Calculations on the removal of one surface atom as TiCl4(g) on anatase TiO₂ (001), hydroxylated with 4.7 terminal OH per nm², at a HCl coverage of 4.7 per nm² (1.28 nm² cell) with HSE06//r2SCAN+rVV10 (remark: not checked against measurements; an upper bound) yield a ΔE_rem (minimum over sites found, any ligands supplied by the surface) of 3.32 eV.

With r2SCAN+rVV10, we obtain for a Cl atom (in Cl2Hf; bonded to Hf; one of 2 alike) of the adsorbed product of the step O-H* + O-HfCl3* → (O)2HfCl2* + HCl (earlier: HfCl4 binds at O-H and loses Cl as HCl) on (101) face of alpha-cristobalite SiO₂ carrying 4.9 hydroxyls per square nanometre as single silanols (coverage 0.61 per nm²) (remark: the product may have lower forms) a Cl–Hf bond length of 2.31 Å and a height above the topmost non-hydrogen atom of the adsorbate-free surface of 2.5 Å.

Calculations on C on Se's site in free-standing monolayer WSe2 (2H) under 2% biaxial compression with r2SCAN+rVV10 (remark: such values missed their lab check) yield an E(0/-1) - E_VBM of 1.01 eV, an E_CBM - E(0/-1) of 0.75 eV, a vacuum-referenced (0/-1) charge transition level of -4.25 eV, an E(-1/-2) - E_VBM of 2.18 eV, an E_CBM - E(-1/-2) of -0.42 eV and a vacuum-referenced (-1/-2) charge transition level of -3.08 eV.

With transition-state theory on r2SCAN+rVV10 (no better than guessing on published processes), we obtain for the initial uptake of bis(ethylcyclopentadienyl)ruthenium with no inhibitor on wurtzite CoO(0001) with 5.7 bridging OH per nm² (a model of cobalt's native oxide) versus methylated amorphous SiO2 (a model of SiOCH), with 2.8 Si-CH3 and 1.4 OH per nm² (precursor at 10 Pa) (remark: this method missed its lab check on sticking probabilities; first steps on ideal surfaces, not a film's selectivity; one patch of a glass that a learned potential made; the limits are for a further step that takes 1 s or no time; the slab may have a lower form; this approach missed its lab check on selectivity; uptake on SiOCH may be too high; uptake on oxidised Co may be too high) a lower limit of log10(uptake rate on oxidized Co / uptake rate on SiOCH) at 150 °C of 11.7 and a log10 of the oxidized-Co/SiOCH uptake rate ratio, upper limit, at 150 °C of 15.6.

Calculations on the gas-phase bond fission of HfH₂F yielding HfH₂ + F with PBE0-D3(BJ)//ωB97X-D3(BJ) (remark: not checked against measurements; a structure keeps a stray imaginary mode) yield a D_0 of 6.99 eV.

With rev-vdW-DF2, we obtain for SiHBr₃ adsorbed on tetragonal MoSi₂(110) with mixed Mo/Si termination a shortest interfacial Br–Mo bond, adsorbate Br to surface Mo of 2.70 Å, a shortest bond from adsorbate Si to surface Si of 2.44 Å, a maximum Br-Si bond length within the adsorbate of 2.50 Å and a Si–H bond distance in the adsorbate of 1.50 Å.

Calculations on a Ga atom (bonded to 4 O; 3.47 Å from the defect) at an O vacancy (charge 0; the missing O was bonded to 1 In, 1 Ga and 1 Zn; nearest metals Ga at 1.5 Å, In at 1.9 Å, Zn at 2.2 Å, Ga at 3.3 Å and Ga at 3.4 Å) in low-density non-crystalline InGaZnO₄ (mass density 4.75 g/cm³) with HSE06 on r2SCAN geometries (remark: such values missed their lab check; a learned potential made the glass; the sign means little, as η is near 1) yield a C_Q(⁷¹Ga) of 17.8 MHz.

With PBE0-D3(BJ), we obtain for gaseous [InH2Me]2 a minimum In-H distance from the central atom to a ligand of 1.714 Å, a longest In-H bond length, centre to ligand of 1.951 Å, an In-C bond length (central atom to ligand) of 2.142 Å, an intrinsic atomic orbital partial charge on the central indium of 0.64 e, a QTAIM charge on the central In of 1.15 e and a M···M distance (M = central atom) of 2.954 Å.

Calculations on the gas-phase dissociative ionization e⁻ + ZrMeF3 → ZrMeF2⁺ + F + 2 e⁻ with ωB97M-V//ωB97X-D3(BJ) (remark: not checked against measurements) yield a thermodynamic threshold (T = 0 K) of 14.11 eV.

With RPBE + transition-state theory with a kT/h prefactor, we obtain for an O vacancy near the interface of amorphous HfO2 on amorphous InGaZn4O7 (6.6 Å into the amorphous InGaZn4O7 from interface 2, total charge 0, reaction: the O vacancy + H2 → 2 H on its cations) (remark: one path at one site in one model; not checked against measurements) a log10(k_forward [s⁻¹]), ZPE included, at 125 °C of 3.4, a log10(k_forward [s⁻¹]), ZPE included, at 400 °C of 7.5, a zero-point-corrected log10 of the reverse reaction rate in s⁻¹ at 125 °C of 1.8 and a zero-point-corrected log10 of the reverse reaction rate in s⁻¹ at 400 °C of 6.6.

Calculations on (Y,Ti):HfO₂, tetragonal P42/nmc, 6.25% Y plus 3.12% Ti cation-site substitution with compensating vacancies on 1.56% of O sites (stress-free, one quasi-random Hf29Y2TiO63 cell) with HSE06 (remark: not checked against measurements; the tetragonal cell is distorted, and is tetragonal only on average) yield a mean optical dielectric constant of 4.42.

With r2SCAN+rVV10, we obtain for 6-layer WS₂ with AbA BcB CaC AbA BcB CaC stacking (sites lettered from the bottom, anions in capitals) a lattice parameter fixed to that of the isolated monolayer of 3.173 Å, a potential step (top vacuum minus bottom vacuum) of -273.2 mV and an out-of-plane 2D polarization (positive upward) of -2.419 pC/m.

Calculations on the (Sn_{Ga}–Hᵢ) defect complex in ZB GaAs (charge 0, C3v symmetry, local vibrational mode: the highest of 2, mainly a stretch of Sn-H) with RPBE at r2SCAN's lattice yield an ω_harm (64-site cell, 1 k-point) of 1390 cm⁻¹.

Calculations on the elementary step SiH₃N(CH₃)₂* + * → SiH₂N(CH₃)₂* + H* on Mo(111) with rev-vdW-DF2 (remark: not checked against measurements) yield a ΔE of reaction with adsorbates at infinite separation of -1.57 eV.

Calculations on H₂O₂ adsorbed on the bare (111) facet of Cu (coverage 1.14 per nm², intact) with r2SCAN+rVV10 (remark: at best metastable, as a reacted form is lower in r2SCAN+rVV10) yield a q_ads (Bader, net) of -0.05 e and a change in surface work function due to the adsorbate of 0.00 eV.

Calculations on Cl at an interstitial site in a-Ga₂O₃ (at a site where it rests at charge -1 as a chloride ion, with Cl bonded to Ga at 2.36 Å, Ga at 2.46 Å, Ga at 2.59 Å, Fermi level at the conduction band minimum, against ½Cl2) with r²SCAN (remark: a learned potential made the glass; not checked against measurements; one site in one model) yield an E_f (q = -1) of -1.35 eV.

Calculations on the gas-phase dissociative ionization e⁻ + SnMe3(SiH3) → SnMe3⁺ + SiH3 + 2 e⁻ with PBE0-D3(BJ)//ωB97X-D3(BJ) (remark: not checked against measurements) yield a thermodynamic threshold (T = 0 K) of 9.11 eV.

Calculations on gaseous ZnMe(OPh) (name: methyl(phenoxo)zinc) with PBE0-D3(BJ)//ωB97X-D3(BJ) (remark: not checked against measurements) yield a vertical ionization energy of 7.77 eV, an adiabatic ionization energy of 7.50 eV, an adiabatic EA of 0.31 eV and a VDE (anion) of 1.51 eV.

Calculations on wurtzite GaN with Mg on 16.7% of the cation sites and Si on 16.7% of the cation sites (stress-free, one quasi-random Ga32Mg8Si8N48 cell, uniform polarization reversal through the layered hexagonal structure) with PBEsol (remark: not checked against measurements) yield an activation barrier for ferroelectric switching of 394.5 meV per formula unit, an end-point energy difference of the switching path (final minus initial) at fixed dopant arrangement of 2.6 meV per formula unit and a ferroelectric polarization P_s along c, half of the total reversal 2P_s of 134.0 μC cm⁻².

Calculations on polar orthorhombic (Pca21) ZrO2 with Ta on 12.5% of the cation sites and compensating vacancies on 3.12% of the cation sites (stress-free, one quasi-random Zr27Ta4O64 cell, uniform polarization reversal with the polar and spacer layers swapping roles) with r²SCAN (remark: not checked against measurements) yield an activation barrier for ferroelectric switching of 40.5 meV per formula unit, an end-point energy difference of the switching path (final minus initial) at fixed dopant arrangement of 2.9 meV per formula unit and a ferroelectric polarization P_s along c, half of the total reversal 2P_s of 51.0 μC cm⁻².

With r²SCAN, we obtain for LiNbO₃ in R3c (LiNbO3-type structure, in hydrostatic tension) a volumetric strain at 0.8% mean normal strain of 2.4 %, a volumetric strain at 2% mean normal strain of 6.1 % and a volumetric strain at 4% mean normal strain of 12.5 %.

With r2SCAN on HSE06 geometries, we obtain for the (Si_{Al}–Hᵢ) defect complex in alpha-Al₂O₃ (charge +1, spin 1/2, about C1 symmetry, nucleus: Al with 6 O at 1.87 to 2.00 Å and 1 H at 1.91 Å, 1.91 Å from the atom with the most spin) (remark: this charge is never the stable one) a ²⁷Al nuclear quadrupole coupling constant (NQCC) of -1.23 MHz and a ∫(ρ↑ − ρ↓) dV over the atom's Voronoi cell of 0.004 electrons.

With transition-state theory on RPBE//r2SCAN+rVV10, we obtain for the etch step *AlF + *F → AlF2(g) (the Al is an adatom, and takes F from the terrace) on F-covered RuAl(110) (9.0 F/nm² on the terrace) (1.00 nm² cell) (remark: not checked against measurements; its electronic state is in doubt; r2SCAN+rVV10's magnetism here may be an artefact; the products lie above the transition state) a log10(k [s⁻¹]) from the initial minimum at 25 °C of 11.8.

With HISS, we obtain for Zrᵢ in Si-I (net spin 2 μB at charge +2 and 3 μB at charge +1) (remark: the spin is unsure; from an extrapolated curve; such barriers missed their lab check, and real ones can be far lower) an E_b,p (classical, CC diagram, q = +1 before capture) of 0.47 eV.